DFT results

At the r2SCAN meta-GGA level, the fluorite CoSi2 Σ17 (1 -5 5)/(-7 -1 1) asymmetric 61.9° grain boundary doped with interstitial carbon (site no. 3 of 107 in order of increasing energy from a machine-learning potential, 0.99 solutes per nm²) (remark: not checked against measurements; may depend on the cell's size) shows a segregation energy E_seg referenced to the lowest-energy site in bulk CoSi2 (negative = favorable) of -0.50 eV.